With r2SCAN, we obtain for a Zn atom (bonded to 4 O; 2.75 Å from the defect) at interstitial H (charge -1; as a hydroxyl; nearest metals Ga at 2.4 Å, In at 2.6 Å, Ga at 2.7 Å, Zn at 2.8 Å and In at 3.3 Å) in InGaZnO4 (amorphous) (remark: not checked against measurements; a learned potential made the glass; it may ionize in a larger cell; metals trap two of the electrons, and in HSE06 such forms are almost never as stable as charge +1; without the cell's charged background, about 0.2 eV higher per unit of positive charge; with the core hole its sign may differ) an initial-state ΔBE(Zn 1s) vs. the Zn mean in the defect-free film of 0.01 eV and an initial-state chemical shift of the Zn 1s XPS binding energy from the same atom's defect-free value of -0.10 eV.